Simulation summary

crystal; symmetry; case; functional; remark; anisotropic ¹⁹⁵Pt hyperfine coupling constant b (A∥ = a + 2b) [MHz]
β-Si3N4; P63/m; Pt on Si's site, charge +1, spin 1/2, about Cs symmetry, nucleus: Pt with 4 N at 1.84 to 2.00 Å, part of the defect and with the most spin; DD-PBE0 on HSE06 geometries; "transition-metal guests' couplings missed their lab check; the orbital term is left out, and may be large"; 213
silicon; -; pair made of a substitutional Al dopant and a substitutional Pt dopant, charge 0, spin 1/2, about C1 symmetry, nucleus: Pt with 3 Si at 2.34 to 2.35 Å and 1 Al at 2.44 Å, part of the defect, 2.35 Å from the atom with the most spin; DD-PBE0 on HSE06 geometries; "transition-metal guests' couplings missed their lab check; the orbital term is left out, and may be large"; 234